- CO adsorbed on fluorinated wurtzite ZnO(0001), with 5.6 bridging F per nm², not dissociated, surface concentration 0.92E14 cm-2: r2SCAN+rVV10 (remark: the slab has an unscreened polarization field) shortest bond from adsorbate C to surface Zn 2.12 Å, largest change in C-O bond length on adsorption -0.004 Å